At the r2SCAN+rVV10 with HSE06 band edges level, Ba2OTe(001) with a V(110) overlayer, lattice match 2 (remark: this method failed a lab check: a barrier's change between two metals on one substrate) shows a Schottky barrier Φn of -0.136 eV and a Schottky barrier Φp of 2.55 eV.